Computed values

SCAN+rVV10 gives magnesium-site lithium (next to 2 Ir, 5 La, 4 Mg and 1 Rh) in Mg₄La₂IrRh in No. 38 (1 in 12) (remark: doubtful: it includes the strain energy of another functional's geometry) a substitutional energy of 0.46 eV.

r²SCAN predicts that Cr substituting for Ge in Mn2CoGe in F-43m (1 in 8) (remark: doubtful) has a substitutional energy of 0.07 eV.

GGA-PBEsol gives Zr substituting for Hf in HfNiAuAl in P-3m1 (1 in 8) a substitutional energy of -0.10 eV.

DFT-LDA predicts that N substituting for P (site 1 of 8) in Ga3Al3B2P8 in R3m (1 in 24) (remark: doubtful: it includes the strain energy of another functional's geometry) has a substitutional energy of -0.01 eV.

GGA-PBEsol gives antimony-site bismuth (next to 4 In) in ordered In₀.₈Al₀.₂As₀.₆Sb₀.₄ in No. 160 (1 in 8) a substitutional energy of 0.41 eV.

r²SCAN predicts that Li substituting for Co (next to 3 B) in Co23B6 in Fm-3m (1 in 23) has a substitutional energy of 0.66 eV.

SCAN+rVV10 gives Nb substituting for Sc in scheelite-type ScVO4 in I41/a (1 in 8) (remark: doubtful: it includes the strain energy of another functional's geometry) a substitutional energy of 2.64 eV.

SevenNet-0 (machine-learned potential) predicts that tellurium-site bismuth in Cu₂NiZnTe₄ in No. 121 (1 in 16) has a substitutional energy of 0.84 eV.

r2SCAN+D3(BJ) gives Sc substituting for Ta (4-fold site) in Ta2W2S7Te in P1 (1 in 4) a substitutional energy of -0.26 eV.

PET-OMat-S (machine-learned potential) predicts that Al substituting for Sn in Zr5Pb3Sn in P63/mcm (1 in 4) has a substitutional energy of -0.02 eV.

r²SCAN gives platinum at a substitutional site in face-centered cubic Ir (1 in 27) (remark: doubtful: it includes the strain energy of another functional's geometry) a substitutional energy of 0.31 eV.

GGA-PBEsol gives Ag substituting for Nb in Ba2LaNbO6 in C2/m (1 in 4) a substitutional energy of 10.80 eV.

BEEF-vdW gives tin-site silicon in ordered Sn₀.₂₅Ge₀.₇₅ in No. 166 (1 in 8) (remark: doubtful: it includes the strain energy of another functional's geometry) a substitutional energy of 0.11 eV.

r2SCAN+rVV10 gives cobalt-site copper in SrVCoP₂ in No. 119 (1 in 5) (remark: doubtful: it includes the strain energy of another functional's geometry) a substitutional energy of 0.16 eV.

r²SCAN predicts that tin-site bismuth (site 2 of 4) in ordered Sn₀.₄Si₀.₁Ge₀.₅ in No. 8 (1 in 12) has a substitutional energy of 0.96 eV.

MS2 gives lead-site tellurium (3-fold site) in minium (Pb₃O₄) (1 in 12) (remark: doubtful: it includes the strain energy of another functional's geometry) a substitutional energy of 0.38 eV.

HSE predicts that nitrogen-site carbon (site 7 of 8) in ordered In₀.₁₂₅Ga₀.₈₇₅N in No. 6 (1 in 16) (remark: doubtful: it includes the strain energy of another functional's geometry) has a substitutional energy of 3.98 eV.

rVV10 predicts that tantalum-site vanadium (site 1 of 2) in 4Hb-TaS₂ (1 in 12) has a substitutional energy of 0.33 eV.

GGA-PBEsol predicts that Bi substituting for Sn (site 2 of 2) in SnGe5 in P1 (1 in 6) has a substitutional energy of 0.86 eV.

SevenNet-0 (machine-learned potential) gives germanium-site gallium (site 7 of 9) in Sn₂Ge₉Si in No. 156 (1 in 36) a substitutional energy of -0.05 eV.

SevenNet-l3i5 (machine-learned potential) gives silver-site gold in LaRhAgGa₂ in No. 67 (1 in 6) a substitutional energy of -0.77 eV.

GGA-PBEsol predicts that ruthenium-site nickel in RuCoCuAl in No. 216 (1 in 8) has a substitutional energy of -0.76 eV.

DFT-LDA gives antimony-site selenium (next to 3 Cd and 1 Sb) in Cd₃Tl₂Sb₃ in No. 2 (1 in 12) (remark: doubtful: it includes the strain energy of another functional's geometry) a substitutional energy of -0.28 eV.

r²SCAN predicts that silicon-site arsenic in ordered ZrSiTe₀.₅Se₀.₅ in No. 99 (1 in 8) has a substitutional energy of -0.26 eV.